First-principles data

With r2SCAN-D4//ωB97X-D3(BJ), we obtain for the gas-phase dissociation Ge(O)Me2 → GeMe2 + O (remark: not checked against measurements; a structure keeps a stray imaginary mode) a BDE(0 K) of 4.93 eV.